Calculations on a neutral missing As atom in RhVAs [Pnma] (arsenic chemical potential at its upper limit) with r²SCAN (remark: ends as Rh on As's site beside a vacancy of Rh) yield a unrelaxed formation energy of 4.05 eV. With r²SCAN, we obtain for a neutral missing S atom in Sm4N2S3 [C2/m] (Wyckoff 4i, x = 0.17, y = 0, z = 0.78, sulfur-rich growth) a unrelaxed formation energy of 5.03 eV.